Simulation summary

[r²SCAN shifted to the HSE06 gap] Li2CaNiH8 (P-3m1, No. 164): refractive index at 589 nm (across c) = 2.21, refractive index at 589 nm (along c) = 2.20
[r²SCAN+rVV10 shifted to the HSE06 gap] Cs5P2Br2 (Cmce): refractive index at 589 nm (along a) = 2.02, refractive index at 589 nm (along b) = 2.32, refractive index at 589 nm (along c) = 2.34